First-principles data

MACE-MPA-0 (machine-learned potential) predicts that CsRb4AgO2Te (P4/mmm) has an elastic modulus C44 of 5.65 GPa, an ω_max(Γ) of the simulation cell of 509.6 cm-1, an excess enthalpy over a mechanical mixture of P4/mmm Cs5AgO2Te and P4/mmm Rb5AgO2Te of -0.290 meV/atom, a polycrystalline Poisson's ratio ν (Hill average) of 0.299, a longitudinal acoustic velocity (polycrystalline average) of 2.809 km/s and a S-wave velocity of the polycrystalline material of 1.505 km/s.
r2SCAN meta-GGA predicts that Sc2Ru2Al (Immm) ((001) biaxial strain, ε = +0.8%) has a minimum optical phonon frequency ω_min at the Γ point (imaginary modes negative) of 111.4 cm-1.
r2SCAN meta-GGA gives La2NBi (P4/nmm) a V/N of 27.9 Å³/atom.
DFT-LDA predicts that ordered Ca2AuAs0.5P0.5 (P2/m) (remark: doubtful: the gap is so narrow that the bands may be crossed or inverted) has a calculated minimum direct band gap of 0.087 eV.
GFN1-xTB (tight binding) gives ordered Sn0.5Ge0.25Si0.25 (P-4m2) a minimum optical phonon frequency ω_min at the Γ point (imaginary modes negative) of 17.89 cm-1.
r2SCAN meta-GGA gives La4Pd3O8 (I4/mmm) (-0.8% biaxial strain in the (001) plane) a calculated E_g of 0.00 eV.
DFT (PBEsol) gives Ni2Cl5F3 (Cm) (in the Pd2Cl5F3 lattice) a minimum optical phonon frequency ω_min at the Γ point (imaginary modes negative) of 31.58 cm-1.
optB88-vdW gives Ba2Zn4Bi3P (C222) ((001) biaxial strain, ε = +3%) a calculated E_g of 0.00 eV.